Q: What does B2GP-PLYP-D3(BJ)//ωB97X-D3(BJ) give for the gas-phase dissociative ionization e⁻ + InMe2(NMe2) → InMe2⁺ + NMe2 + 2 e⁻ (remark: not checked against measurements)?
A: The thermochemical threshold at 0 K is 8.51 eV.

Q: What does CCSD(T)//ωB97X-D3(BJ) give for the gas-phase dissociative ionization e⁻ + Al(NEt2) → Al⁺ + NEt2 + 2 e⁻ (remark: not checked against measurements)?
A: The thermochemical threshold at 0 K is 9.70 eV.

Q: What does rev-vdW-DF2 give for the loss of one H atom from adsorbed CH3CH(CH3)NH2 to the Rh(111) surface, leaving CH3C(CH3)NH2* and H* (remark: not checked against measurements)?
A: The ΔE_r (each adsorbed species calculated separately) is -0.11 eV.

Task: estimate the r2SCAN with semicore states result for an O atom (bonded to 1 In and 2 Ga at 1.90 to 2.06 Å) in amorphous In-Ga oxide (In:Ga = 1:2) (defect-free, quenched sample 1) (remark: such values missed their lab check; a learned potential made the glass).
Answer: ¹⁷O quadrupolar coupling constant C_Q 5.36 MHz

Q: What does PBEsol ΔSCF on r2SCAN+rVV10 geometries give for an F atom (bonded to Ta, and to Ru of the surface) of intact adsorbed TaF5 on Ru(0001)-p(2×2)-O (θ = 1/4, hcp sites) (surface coverage 0.99 nm⁻²) (remark: not checked against measurements)?
A: The F 1s BE shift (adsorbate-free surface's work function added, ref. Ta-bound F in TaF5 gas, 1.88 Å from its non-H neighbor) is -2.74 eV.

Q: What does PBEsol give for silicon atoms randomly occupying tantalum lattice sites in ditantalum nitride in P-3m1 (18% of Ta sites, equivalent to 12.1 per 100 total lattice sites) (remark: the lattice partly rebuilt itself on relaxing; a cell changed shape, which a film might not allow)?
A: The density is 13.6 g/cc and the volume change relative to the perfect crystal with the same number of lattice sites (uncertainty at least 0.5 percentage points) is -1.3 %.

Q: What does r2SCAN on HSE06 geometries give for the (B_C + B_Si) complex in 4H-silicon carbide (4H polytype, charge -1, spin 1/2, on the hexagonal site of Si and the quasi-cubic site of C, about Cs symmetry, nucleus: Si with 4 C at 1.89 to 1.92 Å, 3.05 Å from the atom with the most spin)?
A: The ∫(ρ↑ − ρ↓) dV over the atom's Voronoi cell is 0.009 electrons.

Task: estimate the r2SCAN+rVV10//rev-vdW-DF2 result for the reaction PH2* → PH* + H* on Al/Ir-terminated IrAl(110) (remark: the same calculation in rev-vdW-DF2 missed its lab check; the saddle is mainly another motion than the bond's breaking).
Answer: activation barrier relative to the adsorbed reactant 0.80 eV